According to hybrid DFT (HSE06), the C_Sr defect in cubic perovskite strontium titanium trioxide has a C–O nearest-neighbour bond length for charge +2 of 1.27 angstrom and a Δr(C) from the lattice site, q = +2 of 1.70 angstrom.
At the rev-vdW-DF2 level, the reaction MoCp(CO)2(NO)* → MoCp(CO)(NO)* + CO* on Mo(110) precovered with 1.1 (Cp) per nm² (surface cell area 1.75 nm²) (remark: this method missed its lab check on clean surfaces' barriers; the barrier may be too high, as the path starts above the reactants' lowest state; the clean surface's value is doubtful) shows a coverage-induced shift of the transition-state energy from its clean-surface value, both relative to the gas phase of 0.11 eV.
At the r2SCAN-D4//ωB97X-D3(BJ) level, gaseous Ru(O2CH)2 (name: bis(formato)ruthenium) (remark: not checked against measurements) shows an ionization energy without geometry relaxation of 8.54 eV, an AIE of 8.39 eV and a vertical electron affinity EA_v of 1.25 eV.
At the r2SCAN-D4/SMD//B3LYP-D4 level, Ti–N bond cleavage in Ti(OH)₃-NHTi(OH)₃ (a cluster model of the oxidized titanium nitride surface) by F⁻ in aqueous solution (3 additional explicit water molecules, 1 M etchant, pathway in which the metal first binds the incoming group) (remark: this method missed its lab check; includes the metal's uptake of water; the metal may hold too few waters; forms with a further bridge, which can be much lower, were left out) shows a ΔGRC relative to isolated reactants (T = 25 °C) of -22.9 kJ/mol, a ΔG_TS1 relative to the sum of the isolated reactants (Ti–F bond making, T = 25 °C) of -15.1 kJ/mol, a ΔG of the intermediate vs. separated reactants (bond intact, new ligand other than H2O on the metal, 25 °C) of -48.4 kJ/mol, a relative free energy of TS2 at 25 °C (Ti-N cleavage, separated reactants taken as zero) of -32.3 kJ/mol and a G_rel of the product complex (25 °C, reference: infinitely separated reactants) of -88.1 kJ/mol.